monoclinic ZrO2 (space group P21/c), Os on Zr's site, charge -3, spin 1/2, about C1 symmetry, nucleus: Zr with 7 O at 2.10 to 2.25 Å, 2.9 Å from the atom with the most spin | HSE06 (remark: hardly checked against measurements for such a metal; this charge is never the stable one; the isotropic part lacks core polarization) | anisotropic component (A∥ − A_iso)/2 of the ⁹¹Zr hyperfine tensor: 1.31 MHz
HfZrO4 (space group Pc), Sc on Hf's site next to W on Hf's site, polar orthorhombic phase, Hf and Zr in alternate (001) planes, charge 0, spin 1/2, about C1 symmetry, nucleus: Zr with 7 O at 2.03 to 2.25 Å, 3.47 Å from the atom with the most spin | HSE06 (remark: hardly checked against measurements for such a metal; the isotropic part lacks core polarization) | anisotropic component (A∥ − A_iso)/2 of the ⁹¹Zr hyperfine tensor: -0.47 MHz